Calculated properties

triclinic V2MoO8 [P1], ordered P1 structure / PBEsol / hole mass (harmonic mean over directions) 1.965 m_e
hexagonal YAlCO [P63mc] / PBEsol / hole mass (harmonic mean over directions) 0.635 m_e / median energy of the optical transitions 5.159 eV
Pb4ZnS2Se3 [R-3m] / optB88-vdW / hole mass (harmonic mean over directions) 0.140 m_e
orthorhombic In3BP2As2 [Cmm2] / LDA (remark: doubtful: the gap is so narrow that the bands may be inverted) / hole mass (harmonic mean over directions) 0.395 m_e
rhombohedral BaBiSbB2O7 [R3] / SCAN / hole mass (harmonic mean over directions) 1.217 m_e
monoclinic CuBSSe [Cc], pressurized to 8 GPa / r²SCAN / hole mass (harmonic mean over directions) 0.371 m_e
orthorhombic Ga2AlSb2P [Imm2] / LDA / hole mass (harmonic mean over directions) 0.135 m_e
rhombohedral BaBi2HfO6 [R3], sheared by +1.5% between the [0001] and [1-100] axes / PBEsol (remark: doubtful) / hole mass (harmonic mean over directions) 1.777 m_e